{"formula": "EuCuSF", "sg": "P4/nmm, tetragonal", "case": "-1% uniaxial strain along [001]", "xc": "r²SCAN", "total magnetic moment per atom [μB/atom]": 1.75}
{"formula": "OsPd8", "sg": "I4/mmm, tetragonal", "xc": "LDA", "total magnetic moment per atom [μB/atom]": 0.00}
{"formula": "NbV3CN3", "sg": "P3m1", "xc": "TPSS", "total magnetic moment per atom [μB/atom]": 0.23}
{"formula": "InFeIr2", "sg": "Pm-3m", "xc": "r2SCAN-L", "total magnetic moment per atom [μB/atom]": 1.07}
{"formula": "MnNi5Ga4", "sg": "P4/mmm, tetragonal", "case": "at 10 GPa", "xc": "LAK", "total magnetic moment per atom [μB/atom]": 0.51}
{"formula": "VPt4S3Se7", "sg": "P3m1, trigonal", "xc": "v2-sregTM", "total magnetic moment per atom [μB/atom]": 0.08}
{"formula": "FeCo2Rh", "sg": "I-4m2, tetragonal", "case": "on the lattice of FeIr2Rh", "xc": "HSE", "total magnetic moment per atom [μB/atom]": 2.05}
{"formula": "USbBi", "sg": "P4/nmm, tetragonal", "xc": "r²SCAN", "total magnetic moment per atom [μB/atom]": 0.00}
{"formula": "Sr2NiO2Cl2", "sg": "I4/mmm, tetragonal", "case": "spins alternating (101) planes", "xc": "r²SCAN", "total magnetic moment per atom [μB/atom]": 0.00}
{"formula": "Ba2PtNiO6", "sg": "Fm-3m, cubic", "xc": "PBEsol+SOC", "total magnetic moment per atom [μB/atom]": 0.35}
{"formula": "CoNi6Sb", "sg": "P4/mmm", "case": "-0.5% biaxial strain in the (110) plane", "xc": "GGA-PBEsol", "total magnetic moment per atom [μB/atom]": 0.50}
{"formula": "Mo3VSe3Te5", "sg": "P3m1, trigonal", "case": "at 1.5 GPa", "xc": "HSE", "total magnetic moment per atom [μB/atom]": 0.08}